Simulation summary

cinnabar-phase CdTe, under uniaxial strain of +0.5% in the [1-100] direction / r2SCAN / strain energy: 0.106 meV per atom / uniaxial tensile stress (negative in compression): 0.225 GPa